DFT results

triclinic UBaRa$_{2}$O$_{6}$ (P$\bar{1}$) / r2SCAN / volumetric mass density 7.26 g cm⁻³ / cohesive energy per atom 5.93 eV per atom
monoclinic CrLa$_{2}$O$_{2}$Br$_{4}$ (P2$_{1}$/m) / r2SCAN+U / maximum local magnetic moment 3.63 μ_B / J$_{s}$ 0.00 T / energy by which FM order is favored over the best competing order -1 meV per magnetic atom
tetragonal Ga$_{2}$Ba$_{3}$O$_{5}$Cl$_{2}$ (I4/mmm) / r2SCAN / volumetric mass density 5.69 g cm⁻³ / energy relative to competing phases 98 meV per atom / cohesive energy per atom 4.97 eV per atom
hexagonal SnSe (P6$_{3}$mc) / HSE06 / calculated E$_{g}$ 0.30 eV [experiment: SnSe (phase not stated): band gap 0.9 eV (indirect, bulk)]